Relaxed structures from a DFT study of an O vacancy near the interface of SiO2 on Si0.5Ge0.5(001) strained to Si

They can include metastable forms and reference structures, such as a clean host or a free molecule. Learned potentials proposed many of the starting structures, and made any amorphous part.

A reaction's end (FGe44H7O68Si89), relaxed in r2SCAN:
209
Lattice="10.8886 0 0 0 10.8886 0 0.5626 0.159 30.5215" pbc="T T T"
O 2.876 8.157 0.129
O 8.388 2.665 0.243
Si 4.392 4.147 0.605
Si 1.703 7.085 0.585
Si 3.952 9.317 0.617
Si 1.333 1.231 0.694
Si 9.149 9.105 0.733
Si 7.29 1.541 0.752
Si 9.457 3.783 0.823
Si 7.51 7.351 0.755
Si 2.804 5.39 1.864
Ge 5.629 8.224 1.941
Ge 5.715 2.795 2.027
Si 8.318 5.49 1.986
Ge 0.144 8.227 1.959
Si 2.822 10.87 1.997
Si 8.282 10.817 2.109
Ge 0.115 2.628 2.159
Ge 4.211 6.757 3.303
Ge 4.225 1.381 3.355
Si 1.537 4.074 3.39
Ge 9.716 6.784 3.425
Si 1.496 9.546 3.426
Ge 9.627 1.261 3.549
Si 7.019 4.151 3.459
Si 6.885 9.547 3.483
Si 2.878 8.164 4.743
Si 2.889 2.754 4.786
Si 8.32 2.754 4.848
Ge 5.558 5.422 4.828
Si 8.307 8.181 4.795
Ge 0.171 5.383 4.851
Ge 0.147 10.8 4.925
Ge 5.534 10.887 4.872
Ge 1.55 1.37 6.226
Si 4.195 4.072 6.235
Ge 1.569 6.803 6.217
Ge 6.973 6.811 6.225
Si 4.155 9.497 6.224
Ge 6.965 1.383 6.25
Si 9.661 4.053 6.259
Si 9.613 9.474 6.271
Si 2.868 5.404 7.646
Si 8.296 5.392 7.626
Ge 0.146 8.154 7.644
Ge 5.573 8.194 7.643
Si 2.835 10.838 7.634
Si 8.289 10.849 7.648
Ge 0.155 2.725 7.67
Ge 5.58 2.76 7.659
Ge 4.177 1.343 9.021
Ge 9.645 6.752 9.039
Ge 9.632 1.328 9.076
Si 1.545 4.062 9.06
Si 6.977 4.079 9.068
Ge 4.198 6.785 9.073
Si 1.503 9.511 9.056
Si 6.949 9.529 9.062
Si 8.296 8.149 10.413
Si 2.878 2.722 10.46
Si 8.293 2.731 10.479
Ge 5.597 5.394 10.493
Ge 11.028 5.363 10.457
Si 2.842 8.187 10.461
Ge 11.014 10.817 10.497
Ge 5.549 10.875 10.452
Si 9.585 9.457 11.85
Ge 1.553 1.332 11.875
Ge 6.909 1.376 11.893
Si 4.215 4.04 11.89
Si 9.652 4.047 11.882
Ge 1.523 6.759 11.861
Ge 7.001 6.795 11.891
Si 4.166 9.551 11.854
Ge 10.939 8.082 13.249
Ge 5.58 8.24 13.212
Si 8.199 10.776 13.211
Ge 11.04 2.703 13.268
Si 2.901 5.394 13.263
Si 8.337 5.384 13.303
Si 2.864 10.848 13.332
Ge 5.551 2.751 13.404
Ge 9.583 1.229 14.531
Si 1.56 4.057 14.64
Ge 4.259 6.845 14.626
Si 1.466 9.404 14.575
Si 6.885 9.52 14.725
Si 7.019 4.114 14.761
Ge 9.604 6.749 14.809
Ge 4.172 1.325 14.855
Si 10.929 10.683 15.853
Si 8.343 2.618 16.021
Si 2.807 8.133 16.009
Ge 11.119 5.355 16.114
Ge 5.826 5.714 16.099
Si 8.198 8.191 16.148
Si 2.996 2.952 16.163
Ge 5.587 10.826 16.287
O 1.081 0.829 16.584
Si 10.081 3.567 17.255
Si 4.252 4.534 17.252
Si 1.857 6.512 17.41
Si 9.453 9.693 17.366
Si 7.327 1.095 17.506
Si 3.974 9.493 17.492
Si 0.816 1.97 17.703
O 2.306 2.628 17.675
O 3.105 5.551 17.877
Ge 6.864 7.136 17.88
O 8.459 10.878 17.946
H 3.031 10.456 18.129
O 5.135 3.761 18.389
H 9.704 3.942 18.63
O 10.079 8.909 18.663
O 1.185 7.136 18.76
O 6.906 1.892 18.886
O 0.359 1.199 19.047
Si 5.266 8.46 19.154
Si 6.372 3.349 19.327
O 7.585 4.424 19.407
O 9.652 6.373 19.434
Si 10.697 7.627 19.446
Si 8.073 5.978 19.641
O 6.022 9.862 19.719
F 4.358 5.497 20.375
Si 10.945 1.275 20.626
H 4.785 4.698 20.656
O 5.693 3.308 20.808
O 11.068 8.142 20.937
O 9.355 1.238 20.987
O 4.697 0.875 21.142
O 0.674 2.668 21.136
O 7.858 6.271 21.234
Si 5.689 10.488 21.18
O 0.706 10.813 21.259
Si 4.661 7.789 21.447
O 3.226 2.967 21.601
Si 4.701 2.376 21.716
O 7.05 0.132 21.846
O 1.654 5.057 21.825
O 3.135 7.359 21.837
Si 10.924 9.462 21.865
O 4.943 9.315 22.015
Si 8.619 0.3 22.096
Si 1.744 3.44 22.059
O 9.332 9.734 22.058
O 5.637 6.847 22.35
Si 7.064 6.169 22.647
Si 2.448 6.172 22.698
O 6.939 4.615 23.119
O 5.294 2.503 23.211
O 0.729 9.22 23.294
O 8.81 0.964 23.55
O 3.575 5.33 23.523
O 1.386 2.999 23.566
O 1.486 6.79 23.837
O 7.773 6.984 23.855
Si 6.225 3.514 24.078
H 1.819 3.426 24.314
Si 0.724 8.079 24.431
O 10.117 7.639 24.78
O 7.267 2.601 24.907
Si 8.139 1.236 24.986
O 5.305 4.308 25.145
Si 3.935 5.155 25.083
Si 8.638 7.217 25.203
O 7.221 10.843 25.413
O 2.711 4.297 25.738
O 4.107 6.591 25.787
O 1.42 8.644 25.758
O 9.358 1.463 26.021
O 8.702 5.819 26.037
O 8.038 8.412 26.133
O 5.502 8.836 26.179
Si 6.936 9.577 26.396
H 2.864 10.629 26.379
O 0.801 2.713 26.64
Si 4.604 7.674 26.885
Si 2.192 9.446 26.928
Si 10.205 2.251 27.14
Si 2.078 3.608 27.064
O 9.404 3.623 27.497
Si 9.01 5.201 27.503
O 3.31 8.41 27.53
O 3.205 2.671 27.739
O 5.388 4.167 27.901
O 6.955 10.182 27.908
O 5.473 6.85 27.989
O 1.683 4.786 28.087
O 1.129 9.934 28.054
O 5.418 1.46 28.239
O 10.245 6.05 28.159
O 10.415 1.191 28.358
O 7.67 5.375 28.386
Si 4.629 2.849 28.479
Si 6.077 5.471 28.596
Si 6.193 0.236 28.982
Si 0.625 5.543 29.042
Si 11.057 10.758 29.063
O 9.931 9.753 29.675
O 1.435 6.734 29.774
H 7.762 7.293 29.847
O 5.13 10.215 29.807
O 7.277 0.919 29.96
O 4.435 3.159 30.061
O 10.927 4.482 30.102
H 2.467 2.279 30.203
O 5.758 5.41 30.193
O 0.983 0.314 30.383

A reaction's end (FGe44H7O68Si89), relaxed in r2SCAN:
209
Lattice="10.8886 0 0 0 10.8886 0 0.5626 0.159 30.5215" pbc="T T T"
O 2.877 8.136 0.134
O 8.39 2.644 0.231
Si 4.415 4.097 0.629
Si 1.716 7.052 0.584
Si 3.95 9.298 0.615
Si 1.323 1.216 0.687
Si 7.301 1.512 0.744
Si 7.505 7.323 0.733
Si 9.156 9.066 0.726
Si 9.463 3.743 0.842
Si 2.811 5.358 1.854
Ge 0.15 8.201 1.947
Ge 5.629 8.203 1.925
Ge 5.74 2.765 2.042
Si 8.318 5.473 1.969
Si 2.82 10.864 1.981
Si 8.292 10.79 2.093
Ge 0.101 2.583 2.178
Ge 4.215 1.377 3.341
Ge 4.203 6.745 3.285
Si 1.526 4.06 3.373
Ge 9.705 6.777 3.407
Si 1.488 9.543 3.403
Si 7.024 4.149 3.453
Si 6.878 9.539 3.458
Ge 9.605 1.236 3.557
Si 2.87 8.166 4.712
Si 2.884 2.757 4.768
Si 8.315 2.755 4.837
Ge 0.165 5.383 4.823
Ge 5.553 5.424 4.809
Si 8.3 8.184 4.771
Ge 5.529 10.888 4.841
Ge 0.143 10.791 4.913
Ge 1.534 1.384 6.199
Ge 6.944 1.396 6.221
Si 4.181 4.086 6.213
Si 9.652 4.068 6.231
Ge 1.552 6.817 6.181
Ge 6.958 6.826 6.198
Si 4.141 9.513 6.182
Si 9.597 9.481 6.252
Ge 0.146 2.75 7.637
Ge 5.568 2.777 7.63
Si 2.851 5.432 7.61
Si 8.286 5.414 7.588
Ge 5.556 8.226 7.598
Ge 11.022 8.167 7.614
Si 2.826 10.858 7.593
Si 8.272 10.874 7.614
Ge 4.153 1.372 8.982
Ge 9.608 1.369 9.031
Si 1.521 4.102 9.022
Si 6.962 4.112 9.024
Ge 4.172 6.837 9.02
Ge 9.623 6.777 9.003
Si 1.49 9.542 9.008
Si 6.92 9.567 9.017
Si 2.863 2.771 10.406
Si 8.281 2.779 10.439
Ge 11.004 5.401 10.427
Ge 5.582 5.458 10.415
Si 2.817 8.228 10.424
Si 8.27 8.192 10.353
Ge 5.521 10.91 10.414
Ge 11.005 10.866 10.427
Ge 1.526 1.39 11.806
Ge 6.875 1.436 11.831
Si 4.188 4.134 11.8
Ge 1.486 6.814 11.826
Ge 6.972 6.848 11.829
Si 9.567 9.515 11.757
Si 4.131 9.597 11.821
Si 9.627 4.097 11.859
Si 8.197 10.838 13.109
Ge 11.037 2.753 13.225
Si 2.873 5.447 13.213
Ge 10.886 8.155 13.182
Ge 5.546 8.27 13.163
Ge 5.537 2.881 13.292
Si 8.303 5.461 13.256
Si 2.821 10.925 13.273
Ge 9.556 1.285 14.456
Si 1.393 9.489 14.504
Si 1.55 4.112 14.609
Ge 4.22 6.884 14.592
Si 6.901 9.571 14.599
Ge 4.131 1.502 14.704
Si 6.98 4.201 14.713
Ge 9.56 6.833 14.76
Si 10.859 10.751 15.823
Si 8.369 2.732 15.922
Si 2.756 8.236 15.904
Ge 5.655 0.158 15.98
Ge 11.102 5.447 16.033
Ge 5.755 5.74 16.106
Si 8.143 8.264 16.116
Si 2.98 3.034 16.176
O 0.979 0.944 16.528
Si 3.948 9.859 17.053
Si 10.059 3.685 17.222
Si 4.17 4.631 17.343
Si 9.36 9.791 17.35
Si 7.291 1.25 17.354
Si 1.785 6.646 17.353
Si 0.758 2.046 17.693
O 2.265 2.664 17.663
H 3.034 10.81 17.739
Ge 6.748 7.241 17.836
O 8.347 0.101 17.881
O 3.002 5.673 17.868
O 6.731 2.071 18.648
H 9.585 4.098 18.555
O 0.992 7.216 18.65
O 4.927 4.029 18.659
Si 5.045 8.75 18.672
O 9.931 9.027 18.689
O 11.212 1.236 19.024
Si 6.253 3.439 19.369
O 7.464 4.529 19.408
Si 10.556 7.711 19.417
F 3.816 8.033 19.438
O 9.468 6.494 19.464
Si 7.899 6.082 19.7
O 5.722 9.809 19.718
Si 10.954 1.257 20.617
H 5.373 7.072 20.666
O 5.838 3.075 20.873
O 11.025 8.153 20.9
O 9.366 1.216 20.979
O 0.72 2.622 21.154
Si 5.62 10.37 21.235
O 0.716 10.785 21.231
O 7.674 6.299 21.308
O 4.637 0.75 21.4
O 3.292 2.953 21.601
O 7.076 10.886 21.667
Si 4.749 2.319 21.794
O 1.655 4.984 21.917
Si 4.845 7.545 21.943
Si 10.936 9.446 21.866
Si 8.597 0.273 22.061
Si 1.804 3.358 22.09
O 3.269 7.193 22.089
O 5.074 9.142 22.139
O 9.363 9.739 22.128
Si 2.434 6.046 22.86
Si 7.21 6.088 22.854
O 5.739 6.748 23.045
O 5.314 2.525 23.3
O 7.155 4.513 23.256
O 0.774 9.142 23.262
O 8.665 0.986 23.501
O 1.469 2.852 23.586
O 3.523 5.15 23.655
O 8.19 6.904 23.845
O 1.451 6.718 23.946
Si 6.297 3.474 24.173
H 1.952 3.218 24.335
Si 0.839 8.11 24.495
Si 8.127 1.16 25.006
O 7.239 2.51 25.062
O 10.287 7.786 25.114
O 5.421 4.349 25.213
Si 3.981 5.063 25.191
Si 8.815 7.193 25.306
O 7.259 10.73 25.417
O 1.722 8.783 25.65
O 2.823 4.126 25.842
O 4.051 6.519 25.872
O 9.405 1.373 25.976
O 8.836 5.761 26.074
O 8.023 8.302 26.19
O 5.502 8.762 26.189
Si 6.944 9.487 26.418
H 3.042 10.694 26.625
O 0.827 2.614 26.652
Si 4.611 7.612 26.928
Si 2.315 9.473 26.984
Si 10.22 2.162 27.121
Si 2.091 3.496 27.132
O 9.431 3.533 27.5
Si 9.038 5.109 27.538
O 3.354 8.374 27.613
O 3.163 2.549 27.877
O 5.314 4.119 27.928
O 6.958 10.118 27.919
O 5.506 6.794 28.011
O 1.129 9.867 28.021
O 1.668 4.717 28.091
O 5.447 1.418 28.23
O 10.398 1.11 28.345
O 10.226 5.968 28.257
O 7.657 5.255 28.358
Si 4.622 2.774 28.529
Si 6.074 5.397 28.602
Si 6.205 0.191 28.981
Si 11.076 10.697 29.046
Si 0.646 5.476 29.08
O 9.957 9.697 29.67
O 1.462 6.685 29.773
H 7.757 7.259 29.824
O 5.126 10.191 29.804
O 7.288 0.877 29.959
O 4.484 3.067 30.118
H 2.433 2.321 30.238
O 10.997 4.413 30.159
O 5.781 5.346 30.203
O 1.024 0.283 30.341

A reaction's end (FGe44H7O68Si89), relaxed in r2SCAN:
209
Lattice="10.8886 0 0 0 10.8886 0 0.5626 0.159 30.5215" pbc="T T T"
O 2.872 8.15 0.135
O 8.384 2.661 0.249
Si 4.383 4.145 0.615
Si 1.696 7.079 0.587
Si 3.946 9.311 0.62
Si 1.324 1.225 0.695
Si 9.14 9.102 0.735
Si 7.284 1.538 0.754
Si 9.454 3.778 0.827
Si 7.505 7.345 0.757
Si 2.797 5.387 1.871
Ge 5.624 8.218 1.944
Ge 5.711 2.792 2.032
Si 8.315 5.486 1.989
Ge 0.137 8.224 1.959
Si 2.815 10.865 1.998
Si 8.276 10.813 2.112
Ge 0.113 2.624 2.162
Ge 4.208 6.752 3.307
Ge 4.22 1.375 3.356
Si 1.534 4.069 3.396
Ge 9.714 6.779 3.426
Si 1.492 9.54 3.428
Ge 9.625 1.255 3.549
Si 7.018 4.146 3.462
Si 6.882 9.541 3.485
Si 2.876 8.16 4.744
Si 2.888 2.748 4.79
Si 8.32 2.749 4.848
Ge 5.557 5.417 4.831
Si 8.305 8.176 4.797
Ge 0.169 5.38 4.853
Ge 0.145 10.795 4.926
Ge 5.53 10.882 4.873
Ge 1.549 1.364 6.229
Ge 6.966 1.377 6.248
Si 4.196 4.065 6.239
Ge 1.57 6.798 6.217
Ge 6.973 6.805 6.228
Si 4.154 9.491 6.225
Si 9.661 4.048 6.26
Si 9.613 9.468 6.274
Si 2.869 5.4 7.646
Si 8.297 5.386 7.627
Ge 0.148 8.149 7.645
Ge 5.573 8.189 7.644
Si 2.835 10.831 7.635
Si 8.288 10.845 7.648
Ge 0.156 2.721 7.672
Ge 5.585 2.751 7.661
Ge 4.182 1.333 9.021
Ge 9.649 6.744 9.037
Ge 9.632 1.323 9.077
Si 1.548 4.058 9.06
Si 6.981 4.071 9.069
Ge 4.199 6.78 9.074
Si 1.506 9.504 9.058
Si 6.95 9.524 9.061
Si 8.3 8.143 10.406
Si 2.886 2.717 10.454
Si 8.3 2.727 10.484
Ge 5.599 5.387 10.49
Ge 11.033 5.359 10.46
Si 2.844 8.18 10.466
Ge 11.017 10.813 10.494
Ge 5.551 10.865 10.457
Si 9.59 9.448 11.842
Ge 1.562 1.327 11.864
Ge 6.911 1.371 11.892
Si 4.218 4.034 11.888
Si 9.663 4.043 11.889
Ge 1.527 6.753 11.87
Ge 7.006 6.787 11.881
Si 4.17 9.538 11.862
Ge 5.583 8.215 13.214
Si 8.206 10.767 13.2
Ge 11.066 2.7 13.266
Si 2.909 5.385 13.27
Si 8.344 5.388 13.299
Ge 10.941 8.08 13.251
Si 2.863 10.846 13.329
Ge 5.553 2.748 13.403
Ge 9.608 1.215 14.504
Ge 4.273 6.819 14.644
Si 1.47 9.402 14.577
Si 1.581 4.05 14.658
Si 6.893 9.503 14.708
Si 7.03 4.111 14.75
Ge 9.605 6.75 14.814
Ge 4.174 1.318 14.851
Si 10.934 10.682 15.857
Si 8.373 2.613 15.973
Si 2.817 8.132 16.003
Ge 11.119 5.351 16.114
Ge 5.851 5.693 16.132
Si 3.012 2.932 16.197
Si 8.199 8.196 16.155
Ge 5.588 10.804 16.253
O 1.082 0.838 16.581
Si 10.081 3.561 17.252
Si 4.249 4.54 17.283
Si 7.316 1.111 17.425
Si 1.841 6.532 17.403
Si 9.439 9.715 17.372
Si 3.976 9.497 17.487
Si 0.811 1.966 17.713
O 2.307 2.618 17.7
O 3.093 5.569 17.876
Ge 6.859 7.162 17.9
O 8.438 10.906 17.933
H 3.029 10.477 18.093
O 5.009 3.948 18.639
H 9.677 3.931 18.621
O 6.808 1.975 18.718
O 1.171 7.165 18.748
O 10.057 8.932 18.674
O 11.231 1.187 19.047
Si 5.244 8.483 19.177
Si 6.364 3.374 19.377
O 7.582 4.445 19.383
O 9.647 6.388 19.432
Si 10.685 7.648 19.448
Si 8.07 5.993 19.651
O 5.975 9.894 19.74
H 4.347 4.856 19.802
F 4.249 5.479 20.51
Si 10.949 1.285 20.632
O 5.883 3.127 20.878
O 11.059 8.157 20.939
O 9.359 1.264 20.998
O 0.704 2.674 21.116
O 4.637 0.851 21.239
O 7.861 6.264 21.245
Si 5.665 10.499 21.22
O 0.704 10.821 21.268
O 3.273 3.021 21.48
Si 4.654 7.791 21.476
Si 4.721 2.389 21.727
O 7.043 0.159 21.838
O 1.648 5.058 21.841
O 3.126 7.377 21.872
Si 10.913 9.475 21.873
Si 1.802 3.439 22.019
Si 8.611 0.323 22.098
O 4.968 9.3 22.059
O 9.321 9.755 22.055
O 5.63 6.831 22.35
Si 2.439 6.174 22.716
Si 7.055 6.155 22.653
O 6.942 4.607 23.138
O 5.204 2.554 23.263
O 0.71 9.226 23.302
O 1.514 2.932 23.522
O 3.562 5.342 23.55
O 8.795 0.975 23.558
O 1.459 6.791 23.842
O 7.766 6.981 23.856
Si 6.196 3.53 24.098
H 1.929 3.366 24.275
Si 0.709 8.084 24.439
O 10.101 7.655 24.798
O 7.228 2.593 24.915
Si 8.113 1.238 24.991
Si 3.924 5.166 25.107
O 5.317 4.359 25.177
Si 8.623 7.218 25.207
O 7.204 10.836 25.411
O 2.714 4.276 25.745
O 4.06 6.601 25.82
O 1.415 8.647 25.762
O 9.328 1.468 26.032
O 8.695 5.82 26.043
O 8.013 8.406 26.14
O 5.48 8.837 26.191
Si 6.917 9.575 26.399
H 2.846 10.64 26.383
O 0.783 2.706 26.642
Si 4.578 7.683 26.906
Si 2.176 9.458 26.933
Si 10.185 2.252 27.145
Si 2.06 3.6 27.066
O 9.392 3.627 27.508
Si 8.992 5.204 27.51
O 3.293 8.432 27.554
O 3.177 2.666 27.763
O 5.357 4.169 27.916
O 6.941 10.187 27.909
O 5.449 6.855 28.007
O 1.659 4.79 28.075
O 1.108 9.945 28.054
O 10.22 6.053 28.18
O 5.4 1.461 28.251
O 10.392 1.196 28.367
O 7.647 5.375 28.385
Si 4.606 2.848 28.493
Si 6.055 5.473 28.603
Si 6.181 0.238 28.986
Si 0.611 5.541 29.044
Si 11.037 10.762 29.067
O 9.916 9.752 29.679
O 1.429 6.728 29.778
H 7.756 7.285 29.849
O 5.124 10.212 29.813
O 7.267 0.919 29.963
O 4.421 3.154 30.078
O 10.927 4.475 30.107
H 2.458 2.268 30.201
O 5.748 5.408 30.203
O 0.963 0.312 30.391

A reaction's end (FGe44H7O68Si89), relaxed in r2SCAN:
209
Lattice="10.8886 0 0 0 10.8886 0 0.5626 0.159 30.5215" pbc="T T T"
O 2.872 8.135 0.134
O 8.386 2.643 0.231
Si 4.412 4.099 0.633
Si 1.71 7.051 0.585
Si 3.943 9.298 0.618
Si 1.319 1.215 0.687
Si 7.296 1.512 0.747
Si 7.502 7.322 0.732
Si 9.152 9.065 0.727
Si 9.46 3.741 0.844
Si 2.807 5.358 1.855
Ge 0.146 8.201 1.947
Ge 5.625 8.202 1.923
Ge 5.737 2.766 2.044
Si 8.316 5.472 1.968
Si 2.815 10.863 1.983
Si 8.288 10.79 2.094
Ge 0.097 2.58 2.18
Ge 4.212 1.376 3.341
Ge 4.201 6.745 3.285
Si 1.523 4.058 3.373
Ge 9.703 6.777 3.407
Si 1.484 9.542 3.405
Si 7.022 4.149 3.454
Si 6.874 9.537 3.458
Ge 9.602 1.234 3.558
Si 2.868 8.165 4.712
Si 2.881 2.756 4.768
Si 8.312 2.754 4.837
Ge 0.162 5.382 4.822
Ge 5.552 5.424 4.809
Si 8.298 8.183 4.771
Ge 5.526 10.888 4.84
Ge 0.14 10.789 4.915
Ge 1.533 1.383 6.198
Ge 6.943 1.394 6.22
Si 4.18 4.085 6.212
Si 9.65 4.066 6.23
Ge 1.551 6.815 6.18
Ge 6.957 6.826 6.197
Si 4.139 9.511 6.181
Si 9.595 9.479 6.252
Ge 0.145 2.749 7.635
Ge 5.567 2.776 7.629
Si 2.851 5.431 7.609
Si 8.285 5.412 7.586
Ge 5.555 8.225 7.595
Ge 11.021 8.166 7.614
Si 2.825 10.856 7.591
Si 8.271 10.873 7.613
Ge 4.154 1.369 8.98
Ge 9.608 1.367 9.029
Si 1.521 4.1 9.02
Si 6.961 4.111 9.022
Ge 4.173 6.837 9.019
Ge 9.623 6.775 9.001
Si 1.49 9.54 9.006
Si 6.919 9.565 9.015
Si 8.269 8.189 10.348
Si 2.863 2.768 10.401
Si 8.281 2.778 10.436
Ge 11.005 5.399 10.425
Ge 5.581 5.458 10.414
Si 2.82 8.229 10.422
Ge 5.522 10.909 10.413
Ge 11.005 10.864 10.425
Ge 1.528 1.388 11.802
Ge 6.876 1.437 11.829
Si 4.187 4.13 11.795
Ge 1.489 6.813 11.821
Ge 6.973 6.847 11.827
Si 9.565 9.512 11.752
Si 4.133 9.597 11.822
Si 9.628 4.095 11.856
Si 8.197 10.836 13.104
Ge 11.038 2.75 13.222
Si 2.872 5.443 13.208
Ge 10.889 8.154 13.174
Ge 5.549 8.269 13.163
Ge 5.535 2.881 13.289
Si 8.305 5.46 13.253
Si 2.825 10.929 13.273
Ge 9.561 1.277 14.45
Si 1.394 9.489 14.494
Si 1.548 4.11 14.607
Ge 4.225 6.873 14.583
Si 6.901 9.576 14.598
Ge 4.132 1.508 14.708
Si 6.982 4.198 14.707
Ge 9.569 6.831 14.754
Si 10.868 10.75 15.823
Si 8.365 2.719 15.909
Si 2.75 8.22 15.882
Ge 5.643 0.155 15.983
Ge 11.095 5.433 16.037
Ge 5.759 5.736 16.105
Si 8.16 8.268 16.101
Si 2.976 3.043 16.18
O 0.983 0.949 16.525
Si 3.942 9.827 17.04
Si 10.044 3.671 17.223
Si 4.172 4.639 17.349
Si 1.783 6.64 17.342
Si 9.368 9.791 17.346
Si 7.289 1.244 17.352
Si 0.755 2.042 17.698
O 2.257 2.675 17.665
H 3.025 10.771 17.732
Ge 6.769 7.247 17.809
O 8.358 0.103 17.872
O 3.018 5.699 17.879
H 9.553 4.088 18.549
O 6.758 2.089 18.64
O 1.002 7.225 18.644
Si 5.091 8.757 18.645
O 4.922 4.013 18.657
O 9.931 9.024 18.691
O 11.226 1.222 19.03
Si 6.248 3.438 19.375
O 7.443 4.544 19.448
Si 10.555 7.703 19.409
O 9.468 6.487 19.455
H 4.061 8.069 19.453
O 5.797 9.939 19.575
Si 7.889 6.099 19.703
Si 10.954 1.215 20.619
F 5.11 6.567 20.636
O 5.824 3.024 20.864
O 11.031 8.127 20.896
O 9.363 1.149 20.97
Si 5.654 10.33 21.134
O 0.7 2.578 21.185
O 0.73 10.749 21.232
O 7.687 6.355 21.315
O 4.665 0.685 21.43
O 3.283 2.881 21.61
O 7.091 10.779 21.684
Si 4.751 2.267 21.797
O 1.645 4.931 21.939
Si 4.759 7.424 21.935
O 5.085 8.993 21.859
Si 10.959 9.409 21.876
Si 8.604 0.219 22.069
Si 1.801 3.302 22.109
O 3.179 7.205 22.161
O 9.394 9.701 22.175
Si 7.201 6.104 22.847
Si 2.378 6.003 22.901
O 5.722 6.762 23.046
O 7.136 4.522 23.227
O 5.316 2.509 23.298
O 0.818 9.087 23.258
O 8.65 0.967 23.491
O 1.482 2.805 23.61
O 3.514 5.143 23.667
O 8.16 6.91 23.863
O 1.384 6.646 23.992
Si 6.299 3.474 24.155
H 1.974 3.169 24.354
Si 0.824 8.076 24.511
Si 8.124 1.158 24.998
O 7.252 2.52 25.043
O 10.256 7.815 25.118
O 5.427 4.346 25.203
Si 3.985 5.053 25.202
Si 8.794 7.2 25.318
O 7.248 10.736 25.424
O 1.719 8.737 25.661
O 2.832 4.112 25.852
O 4.053 6.512 25.878
O 9.405 1.371 25.963
O 8.83 5.766 26.08
O 8.002 8.302 26.207
O 5.486 8.768 26.189
Si 6.928 9.494 26.425
H 3.026 10.672 26.608
O 0.824 2.611 26.653
Si 4.608 7.611 26.932
Si 2.305 9.453 26.986
Si 10.216 2.158 27.114
Si 2.086 3.491 27.139
O 9.426 3.528 27.492
Si 9.032 5.104 27.54
O 3.35 8.365 27.623
O 3.152 2.544 27.891
O 5.296 4.125 27.928
O 6.944 10.121 27.925
O 5.511 6.796 28.011
O 1.117 9.857 28.018
O 1.662 4.718 28.089
O 5.442 1.424 28.231
O 10.389 1.103 28.336
O 10.218 5.962 28.261
O 7.65 5.242 28.358
Si 4.614 2.776 28.535
Si 6.068 5.395 28.604
Si 6.194 0.197 28.987
Si 11.07 10.694 29.042
Si 0.64 5.474 29.082
O 9.952 9.697 29.672
O 1.456 6.684 29.774
H 7.756 7.258 29.822
O 5.113 10.198 29.807
O 7.28 0.879 29.963
O 4.483 3.067 30.123
H 2.432 2.324 30.245
O 10.996 4.407 30.16
O 5.775 5.347 30.204
O 1.025 0.286 30.33
